Within r2SCAN, Mg3Pt2Au (P4/mmm) is found to have a mean nearest-neighbor separation of 2.745 Å, a length of lattice vector a of 3.036 Å, a unit-cell edge length c of 10.50 Å and a mean distance between the Mg site and its first-shell neighbors of 2.917 Å.
intermetallic Nb3NiMo4 (P4/mmm, #123) was studied in HSEsol, where its calculated band gap Eg equals 0.0 eV.
Be2CdHgS4 (beryllium cadmium mercury sulfide) (I-4, #82) was studied in r2SCAN (remark: without LO-TO splitting), where its maximum zone-center phonon frequency (no LO-TO splitting) equals 527 cm^-1.
Ga2AlP2As (P-3m1, #164) (under an applied pressure of 4.5 GPa) was studied in optPBE-vdW, where its density of states within about 0.2 eV of the Fermi energy equals 0.428 states/eV per atom.
Within SevenNet-l3i5 (machine-learned potential), intermetallic Sc2ZnIn (P4/mmm, #123) (+2.25% [100]/[001] shear strain) is found to have an energy relative to the unstrained structure of 0.876 meV atom⁻¹ and a shearing stress of 0.602 GPa.
intermetallic YPt3Ga4 (P4/mmm, #123) was studied in r2SCAN, where its density of states within about 0.2 eV of the Fermi energy equals 0.439 states/eV per atom.
Within PET-OMat-S+D3(BJ) (machine-learned potential), LiTiRuSb (lithium titanium ruthenium antimonide) (F-43m, #216) is found to have an arithmetic mean of the Voigt and Reuss shear moduli of 73.05 GPa, a Hill Young's modulus EH of 188.7 GPa, a C11 of 216.9 GPa, a C12 of 117.7 GPa, a C44 of 94.70 GPa and a Hill-averaged Poisson ratio of 0.291.
intermetallic W2CoIr3 (R-3m, #166) was studied in r2SCAN (remark: not the ground state; doubtful), where its E_form equals 0.2 eV/atom.